First-principles data

Within SCAN, ZrInZn2 (I-4m2) is found to have a formation energy of -0.15 eV/atom. Sr2AuO4 (I4/mmm) was studied in HSE06, where its formation energy equals -1.55 eV/atom. Al2B3N4As (Imm2) (on the lattice of Al2B3N4P) was studied in r²SCAN, where its mean distance to the nearest neighbour equals 1.748 Å and its mean distance from the As site to its 4 nearest neighbours equals 1.947 Å. Within MACE-MPA-0 (machine-learned potential), K2Na2MgZn3P4 (Fmm2) (+2% uniaxial strain along [100]) is found to have a volume of 22.2 Å³/atom. RuRh2Ga3 (P4/mmm) was studied in rSCAN, where its density of states within about 0.2 eV of the Fermi level equals 0.270 states/eV per atom. ordered SrSe0.25S0.75 (Cmmm) was studied in HSE06, where its volume equals 28.3 Å³/atom. Ag4Pt2GaGe (P-6m2) was studied in PBEsol, where its bulk modulus equals 133 GPa. Within r²SCAN, BaSr3AsSbBr2 (Pm) is found to have a volume of 36.6 Å³/atom. NiCu2Ag2 (Cm) was studied in HSE06, where its calculated band gap equals 0.00 eV. Within AM05, K2Al2Se3Te (C2) (remark: doubtful: it includes the strain energy of another functional's geometry) is found to have a formation energy of -0.96 eV/atom. Ca3Al4Zn2 (P-62m) was studied in MACE-MPA-0 (machine-learned potential), where its volume equals 21.6 Å³/atom. GaSb (gallium(III) antimonide) (+1.5% biaxial strain in the (110) plane) was studied in r²SCAN, where its lowest optical phonon at the zone centre (negative if imaginary) equals 213.6 cm⁻¹, its mean lattice thermal conductivity at 300 K equals 33.51 W/(m K) and its mean lattice thermal conductivity at 300 K with a single isotope of each element equals 34.32 W/(m K). Experimentally, unstrained GaSb (zincblende, F-43m) has a thermal conductivity of 33 W/(m K) (298 K).